Calculated properties

NaMnZnGe2 (space group P4/nmm) was studied in r²SCAN, where its largest atomic moment equals 3.77 μB, its magnetisation equals 0.00 T, its size of the spin polarisation at Fermi level equals 0.0 % and its lead of parallel spins over the best other order equals -109 meV per magnetic atom.
dinickel boride (space group Fm-3m) was studied in r²SCAN, where its resistivity at 300 K equals 5.7 μΩ cm. When Ni2B (I4/mcm) is measured, the resistivity is 14 μΩ cm (298 K).
Within r²SCAN, famatinite-type InGa3P4 (space group I-42m) is found to have an energy of formation of -0.47 eV per atom.
Cs4BrF2 (space group R-3m) was studied in r²SCAN+rVV10, from the optical spectrum, where its plasma energy of the free electrons equals 1.50 eV.